DFT results

With RPBE//r2SCAN+rVV10, we obtain for the reaction O-Ni(iPr-amd)* + N2H4 → O-Ni(NHNH2)* + HiPr-amd (co-reactant's ligand exchange; following O-H* + Ni(iPr-amd)2 → O-Ni(iPr-amd)* + HiPr-amd; the grafted Ni is bonded to one O and one OH of the surface; iPr-amd = N,N'-diisopropylacetamidinato) on α-cristobalite SiO₂(101) surface with a single-silanol density of 4.9 nm⁻² (slab model with a 1.63 nm² lateral cell) (remark: r2SCAN+rVV10 missed its lab check on barriers; a higher saddle may lie on the way; a spin crossing wasn't calculated; the reference surface isn't in its lowest form; the reference surface relaxed to a lower form; the surface rearranged as it relaxed) a barrier height referenced to the adsorbed state of 0.56 eV, a transition state energy with respect to the isolated reactants of -0.23 eV and an Eb,rev referenced to the adsorbed products of 0.23 eV.

With r2SCAN+rVV10, we obtain for the etch step Cl2(g) → Cl (on its neighbour Ge) + Cl (on the site's own Ge), with the surface's Ge-Ge (the named bond) parted (the first reaction of Cl2 near the Ge-Ge back bond of (*Ge)2GeF2; once the site has reacted with 1 F2) on Ge(111) with one F on each top Ge atom (periodic surface cell, 1.25 nm² in area) (remark: this method missed its lab check on barriers; an adsorbed atom starts beneath the surface; another bond may react more easily) an E(TS) − E(adsorbed state) of 0.66 eV, a TS energy relative to separated reactants of 0.41 eV, a backward reaction barrier of 2.10 eV and an effective barrier, defined as the largest rise from any state to a later state of 0.66 eV.